Computed values

Hf<sub>3</sub>PtS<sub>8</sub>, neutral sulfur monovacancy (site 1 of 4) in a sheet, 36-atom simulation cell by HSE06 hybrid DFT => EA 5.59 eV
ordered GeSe<sub>0.5</sub>Te<sub>0.5</sub> [No. 26], atomically thin sheet, 1 ML by HSE06 hybrid DFT => EA 3.24 eV
KYbS<sub>2</sub>, (11-20) surface slab, thickness ~8 Å, Rb replacing the outermost K atoms by r2SCAN meta-GGA (remark: 4f levels left out) => EA 1.81 eV
Bi<sub>3</sub>PS<sub>3</sub> [No. 11], (010) surface, 4.1 Å thick film by HSE06 hybrid DFT => EA 3.96 eV
BiSbTe3 [R3m], sheet, 3 layers by r2SCAN+D3(BJ) (remark: doubtful) => EA 4.44 eV
InBiTe<sub>2</sub> [No. 160], (11-20) surface, 13.1 Å thick film by r2SCAN+SOC => EA 4.20 eV
Y2ScN3 [Immm], (010) surface, 4.8 Å film by HSE06 hybrid DFT => EA 1.88 eV
ordered Cs<sub>0.8</sub>K<sub>0.2</sub>H, (11-20) surface slab, ~9 Å thick, indexed on the ordered crystal's axes, outermost Cs replaced by Rb by DFT (PBEsol) => EA 0.96 eV
BaCdS<sub>2</sub> [No. 62], (001) surface, 20.7 Å thick film by DFT (PBEsol) => EA 4.31 eV
RbBaHgBi [No. 216], (110) surface, 8.9 Å thick film by HSE06 hybrid DFT => EA 2.41 eV
TiSe<sub>2</sub> (titanium diselenide), (001) surface slab, thickness ~8 Å, S replacing the outermost Se atoms by r2SCAN meta-GGA => EA 5.64 eV
In<sub>5</sub>NAs<sub>3</sub>Sb [No. 160], (11-20) surface, 6.3 Å thick film by r2SCAN meta-GGA => EA 4.36 eV
CoPSe [Pca21], (010) surface, 11.1 Å film by TM => EA 4.63 eV
HfSe [No. 109], (100) surface, 10.6 Å thick film by DFT (PBEsol) => EA 3.87 eV
HgHI [No. 1], atomically thin sheet, number of layers: 2 by HSE06+D3 (remark: doubtful) => EA 4.10 eV
ordered Mg<sub>2</sub>Si<sub>0.25</sub>Sn<sub>0.75</sub>, (111) surface slab, with a thickness of about 12 Å by HISS+SOC => EA 2.77 eV
AgVF<sub>6</sub> [No. 12], (100) surface, 7.8 Å thick film by HSE06 hybrid DFT => EA 6.41 eV
RhBr<sub>3</sub> (rhodium tribromide) [No. 12], atomically thin sheet, 1 ML by HISS => EA 4.14 eV
In3Al2NP4 [Cm], (010) surface, 3.9 Å film by r2SCAN meta-GGA => EA 3.49 eV
Ba<sub>2</sub>AuSb, (110) surface slab, ~12 Å thick, indexed on the ordered crystal's axes, outermost Sb replaced by As by DFT (PBEsol) => EA 2.48 eV
Pt2SSe3, sheet by r2SCAN+SOC => EA 4.41 eV
ordered Sc<sub>0.5</sub>Ga<sub>0.5</sub>N [No. 8], (010) surface, 6.7 Å thick film by SG4 => EA 2.33 eV
P<sub>2</sub>S<sub>3</sub> (diphosphorus trisulfide) [No. 31], atomically thin sheet, number of layers: 4 by HSE12s => EA 3.33 eV
TiSnPtSe<sub>6</sub> [No. 149], atomically thin sheet, number of layers: 4 by HSE06 hybrid DFT => EA 5.15 eV